DFT results

IrPd2NiSi2 [P3m1], (11-20) surface, 4.0 Å film by PBEsol → work function Φ 4.9 eV